First-principles data

amorphous In-Ga-O with In:Ga = 1:1, O atom (neighbours Ga at 1.84 Å (which has 4 O), Ga at 1.84 Å (4 O), In at 2.08 Å (5 O)), defect-free, quenched sample 4, 1 eV broadening, energy scale calibrated to ZnO's measured peak by LAK with a full core hole on r2SCAN geometries (remark: such values missed their lab check; a learned potential made the glass) → photon energy at which the O K-edge absorption cross section first reaches 0.25 Mb 532.87 eV, centre of gravity of the oxygen K-edge X-ray absorption spectrum over 528–548 eV 538.60 eV, energy of the 1st of 2 peaks in the oxygen K-edge X-ray absorption spectrum 534.8 eV, O K-edge photoabsorption peak location (no. 2 of 2) 540.1 eV
melt-quenched amorphous InGaZnO4 (quench rate 270 K/ps), O atom (neighbours Ga at 1.93 Å (which has 6 O), Ga at 1.95 Å (5 O), In at 2.18 Å (5 O)), defect-free, quenched sample 1, 1 eV broadening, energy scale calibrated to ZnO's measured peak by LAK with a full core hole on r2SCAN geometries (remark: such values missed their lab check; a learned potential made the glass) → photon energy at which the O K-edge absorption cross section first reaches 0.25 Mb 531.73 eV, centre of gravity of the oxygen K-edge X-ray absorption spectrum over 528–548 eV 538.96 eV, energy of the 1st of 5 peaks in the oxygen K-edge X-ray absorption spectrum 533.6 eV, O K-edge photoabsorption peak location (no. 2 of 5) 536.7 eV, O K-edge absorption peak energy (3rd of 5 peaks) 539.9 eV, oxygen K-edge absorption peak energy (4th of 5 peaks) 545.6 eV